With hybrid DFT (HSE06), we obtain for the ordered CdS0.5Se0.5 (110) surface [I-42d] (thickness t = 6.3 Å) a mean nearest-neighbour distance of 2.515 Å, an extent of the slab's atomic coordinates along the surface normal of 4.704 Å and a shortest interatomic distance d_min of 2.463 Å. Calculations on a neutral Ti vacancy defect (VTi) (next to 9 Ti and 5 Zn) in Zn2RhTi3 [P4mm] (supercell of 24 atoms) with r2SCAN+SOC yield an electronic density of states near the Fermi level (within about 0.4 eV) of 0.843 states/eV per atom.